First-principles data

When CoNi₂Si₆ (space group P3̄m1, trigonal) (-4.5% isotropic strain within the (0001) plane) is calculated with DFT-PBEsol, the unit-cell edge length a is 3.595 Å, the lattice parameter c is 9.617 Å, the mass density is 5.320 g/cm3, the avg. NN distance rNN is 2.246 Å, the shortest Co nearest-neighbour distance is 2.232 Å and the maximum distance from Co to its first-shell neighbors is 2.287 Å.

We ran DFT-PBE on YInGa4N6 (space group Cm) and found that its unit-cell edge length a is 5.862 Å, its lattice parameter b is 10.18 Å, its lattice parameter c is 5.354 Å, its mass density is 5.889 g/cm3, its avg. NN distance rNN is 2.011 Å and its β (conventional cell) is 90.07 degrees.

When Ga₄P₃N (space group Cm, monoclinic) (+2.4% isotropic strain within the (010) plane) is calculated with DFT-PBE, the unit-cell edge length a is 14.16 Å, the lattice parameter b is 3.688 Å, the lattice parameter c is 6.596 Å, the mass density is 4.202 g/cm3, the avg. NN distance rNN is 2.216 Å and the shortest Ga nearest-neighbour distance is 2.079 Å.

We ran DFT-PBE on alpha-Si₃N₄ and found that its unit-cell edge length a is 7.834 Å, its lattice parameter c is 5.678 Å, its mass density is 3.088 g/cm3, its avg. NN distance rNN is 1.745 Å, its shortest Si nearest-neighbour distance is 1.739 Å and its maximum distance from Si to its first-shell neighbors is 1.766 Å. Experimentally, it has a = 7.74 Å (α) and a density of 3.184 g/cm³ (α, calculated from lattice constants).